Calculated properties

Task: estimate the r²SCAN+rVV10 result for C14H11N3O4 (space group P21, monoclinic).
Answer: formation energy from the elements -0.18 eV atom⁻¹

Task: estimate the r²SCAN result for Zn12Cu5Ca2 (space group R-3m, rhombohedral).
Answer: formation energy from the elements -0.21 eV atom⁻¹

Task: estimate the r²SCAN result for La2Ni9Sb (space group Cmmm).
Answer: formation energy from the elements -0.30 eV atom⁻¹

Q: What does r²SCAN give for Cu2La2As3O (space group P21/m, monoclinic)?
A: The formation energy from the elements is -1.46 eV atom⁻¹.

Q: What does r²SCAN give for Zn3NiTi (space group Pm-3m, cubic)?
A: The formation energy from the elements is -0.27 eV atom⁻¹.

Task: estimate the r²SCAN result for Rh5V4As5 (space group I-4, tetragonal).
Answer: formation energy from the elements -0.53 eV atom⁻¹

Q: What does r²SCAN give for Ga8Pd4Sr (space group I4/mmm, tetragonal)?
A: The formation energy from the elements is -0.51 eV atom⁻¹.

Task: estimate the r²SCAN result for AlMgLa3SrO8 (space group Amm2, orthorhombic).
Answer: formation energy from the elements -3.46 eV atom⁻¹

Q: What does r²SCAN+U give for MgV2O10P2 (space group P21/c, monoclinic)?
A: The formation energy from the elements is -2.64 eV atom⁻¹.

Q: What does r²SCAN give for FeLu2B6 (space group Pbam, orthorhombic)?
A: The formation energy from the elements is -0.69 eV atom⁻¹.

Task: estimate the r²SCAN+rVV10 result for SnAg2BaSe2S2 (space group C2, monoclinic).
Answer: formation energy from the elements -0.89 eV atom⁻¹

Task: estimate the r²SCAN result for Tl2Sr4N (space group I41/amd, tetragonal).
Answer: formation energy from the elements -0.60 eV atom⁻¹

Task: estimate the r²SCAN result for Th2Te3O11 (space group P21/c, monoclinic).
Answer: formation energy from the elements -2.24 eV atom⁻¹

Task: estimate the r²SCAN+rVV10 result for CaSbTe2F (space group P4/nmm, tetragonal).
Answer: formation energy from the elements -1.66 eV atom⁻¹

Q: What does r²SCAN give for CoGa2 (space group P4/mmm)?
A: The formation energy from the elements is -0.20 eV atom⁻¹.

Task: estimate the r²SCAN+rVV10 result for Na7O2I3 (space group Cmmm, orthorhombic).
Answer: formation energy from the elements -1.43 eV atom⁻¹

Q: What does r²SCAN+rVV10 give for PuOBr2 (space group Immm, orthorhombic)?
A: The formation energy from the elements is -2.25 eV atom⁻¹.

Task: estimate the r²SCAN+U result for LiMnP2O7 (space group C2).
Answer: formation energy from the elements -2.44 eV atom⁻¹

Task: estimate the r²SCAN+U result for Co4MgCu3O12 (space group Im-3, cubic).
Answer: formation energy from the elements -1.09 eV atom⁻¹

Task: estimate the r²SCAN+rVV10 result for Sn2ScMnTe5 (space group Cmc21, orthorhombic).
Answer: formation energy from the elements -0.59 eV atom⁻¹

Task: estimate the r²SCAN result for ordered Sn0.5Ge0.5F3 (space group C2/m, monoclinic).
Answer: formation energy from the elements -2.54 eV atom⁻¹

Task: estimate the r²SCAN+U result for ordered Ba0.25Sr0.75MnO3 (space group P-6m2, hexagonal).
Answer: formation energy from the elements -2.53 eV atom⁻¹

Task: estimate the r²SCAN result for SrLa3VO8 (space group Cmcm).
Answer: formation energy from the elements -3.45 eV atom⁻¹

Q: What does r²SCAN give for AmNa5O6 (space group C2/m, monoclinic)?
A: The formation energy from the elements is -1.89 eV atom⁻¹.